{"formula": "InEuGe2O7", "sg": "C2", "xc": "r²SCAN", "Ge quadrupolar coupling constant CQ (absolute value) [MHz]": 30.0, "frequency of the uppermost Ge NQR line [MHz]": 4.95}
{"formula": "MnAcRbSe3", "sg": "P2_1/m", "xc": "r²SCAN+rVV10", "Mn quadrupolar coupling constant CQ (absolute value) [MHz]": 24.3, "frequency of the uppermost Mn NQR line [MHz]": 6.89, "principal component of the electric field gradient at the actinium site [×10²¹ V/m²]": 18.0, "ηQ(Ac)": 0.01}
{"formula": "Sn2LiNaBr6", "sg": "R3", "xc": "r²SCAN+rVV10", "Li quadrupolar coupling constant CQ (absolute value) [MHz]": 0.020, "frequency of the uppermost Li NQR line [MHz]": 0.010}
{"formula": "MoScC2", "sg": "P6_3/mmc", "xc": "r²SCAN", "Mo quadrupolar coupling constant CQ (absolute value) [MHz]": 2.26, "frequency of the uppermost Mo NQR line [MHz]": 0.679, "principal component of the electric field gradient at the carbon site [×10²¹ V/m²]": 0.79, "ηQ(C)": 0.00}
{"formula": "LaNb6Sn6", "sg": "P6/mmm", "xc": "r²SCAN", "Nb quadrupolar coupling constant CQ (absolute value) [MHz]": 78.9, "frequency of the uppermost Nb NQR line [MHz]": 12.1}
{"formula": "SnC5ONH4SCl", "sg": "P-1", "xc": "r²SCAN+rVV10", "S quadrupolar coupling constant CQ (absolute value) [MHz]": 31.5, "frequency of the uppermost S NQR line [MHz]": 15.8, "principal component of the electric field gradient at the chlorine site [×10²¹ V/m²]": 8.75, "ηQ(Cl)": 0.70, "Cl quadrupolar coupling constant CQ (absolute value) [MHz]": 17.3, "frequency of the uppermost Cl NQR line [MHz]": 9.32}
{"formula": "Al3AuPd2Hf3", "sg": "P-62m", "xc": "r²SCAN", "Pd quadrupolar coupling constant CQ (absolute value) [MHz]": 21.1, "frequency of the uppermost Pd NQR line [MHz]": 6.33, "principal component of the electric field gradient at the aluminum site [×10²¹ V/m²]": -1.01, "ηQ(Al)": 0.19, "Al quadrupolar coupling constant CQ (absolute value) [MHz]": 3.57, "frequency of the uppermost Al NQR line [MHz]": 1.06}
{"formula": "Bi2PdCa", "sg": "P4/nmm", "xc": "r²SCAN+rVV10", "Pd quadrupolar coupling constant CQ (absolute value) [MHz]": 51.0, "frequency of the uppermost Pd NQR line [MHz]": 15.3}